First-principles data

Crystal  Space group  Case  observed  Method  Remark  Result
Cu<sub>2</sub>CdGeS<sub>2</sub>Te<sub>2</sub>  P1  -  -  r2SCAN  -  onset of strong absorption (10 per μm) 1.438 eV; reflectance at 589 nm 28.18 %; refractive index at 589 nm 2.970; extinction coefficient at 589 nm 0.884; refractive index at 193 nm 1.906; extinction coefficient at 193 nm 1.927
NbAu  Cmme  (100)-oriented surface, 5.4 Å film  -  HSEsol+SOC  doubtful: it includes the strain energy of another functional's geometry  surface energy 2.10 J/m2
CoPtNi<sub>3</sub>Al<sub>3</sub>  Pm  neutral Ni vacancy defect (site 1 of 3), 24-atom cell, from the pure elements  -  MS0  doubtful: it includes the strain energy of another functional's geometry  formation energy 1.08 eV
KMoPO<sub>5</sub>Cl  P4/nmm  -  -  PBEsol  -  volume 16.9 Å³/atom
HfAu<sub>5</sub>  C2/m  (100)-oriented surface, 4.4 Å film  -  HSE06  -  theoretical band gap 0.00 eV
V  Fd-3m  (001)-oriented surface, 6.3 Å film  V (bcc, Im-3m): mean surface energy = 2.5 J/m²  MEAM (force field)  -  surface energy 2.54 J/m2
LaPdAg<sub>2</sub>In<sub>4</sub>  R-3m  neutral Pd vacancy defect, 32-atom cell, from the pure elements  -  PBEsol  -  formation energy 1.09 eV
KHSeO3  P-1  (110) surface, 10.0 Å film  -  r2SCAN  -  surface energy 0.25 J/m2
TaSnS<sub>4</sub>  P2<sub>1</sub>/m  freestanding sheet, 1 layer  -  rVV10  -  theoretical band gap 0.00 eV
Nb<sub>2</sub>O<sub>2</sub>F<sub>3</sub>  C2/c  S at the O position, 1 in 8  -  r2SCAN  -  substitution energy 3.47 eV
Sr<sub>5</sub>Ge<sub>2</sub>Sb  Fmmm  neutral Sr vacancy defect (9-fold site), 32-atom cell  -  HSEsol  -  density of states within about 0.4 eV of the Fermi level 0.229 states/eV per atom
CsVCl<sub>6</sub>  F-43m  (110)-oriented surface, 14.2 Å film  -  BEEF-vdW  -  ionization energy 7.41 eV
CsPdCl<sub>3</sub>  Ibam  (010)-oriented surface, 13.6 Å film  -  TASK  -  ionization energy 5.73 eV
AgAlS<sub>2</sub>  P3m1  Ru at the Ag position, 1 in 9  -  PET-OMat-S (machine-learned potential)  -  substitution energy 2.34 eV
Zr<sub>4</sub>InN<sub>3</sub>  P6<sub>3</sub>/mmc  neutral interstitial In, 48-atom cell, from the pure elements  -  r2SCAN+SOC  -  formation energy 4.14 eV
Fe<sub>2</sub>Pd<sub>8</sub>Sb  C2/m  -  -  PET-OMat-S (machine-learned potential)  -  volume 15.4 Å³/atom
4H-SiC  P63mc  Se substituting for Si (site 2 of 2), 1 in 16  -  HSE06  doubtful: it includes the strain energy of another functional's geometry  substitution energy 6.95 eV
Ba2MnO4  I4/mmm  -  -  PBEsol  not the ground state  density of states within about 0.2 eV of the Fermi level 0.166 states/eV per atom; spin polarisation near the Fermi level 99.79 %; largest spin moment on one atom 2.476 μB
Ca<sub>4</sub>BiTe<sub>2</sub>Br  I4/mmm  (100)-oriented surface, 12.5 Å film  -  r2SCAN  -  electron affinity 2.63 eV
Nb<sub>3</sub>Ni<sub>2</sub>  I4/mmm  -  -  r2SCAN  -  formation energy -0.09 eV/atom
BaSr3S2H4  Cm  -  -  PBEsol  doubtful  mean electron effective mass 0.61 m_e
Pt<sub>2</sub>AgGa<sub>2</sub>  P4/mbm  (100)-oriented surface, 11.1 Å film  -  HISS  -  theoretical band gap 0.00 eV
Heusler ScCu<sub>2</sub>Al  -  (110)-oriented surface, 6.5 Å film  -  rVV10  -  density of states within about 0.2 eV of the Fermi level 0.617 states/eV per atom
Tl2MnSiSe4  I-42m  (100) surface, 11.9 Å film  -  HISS  not the ground state  net magnetic moment 0.62 μB/atom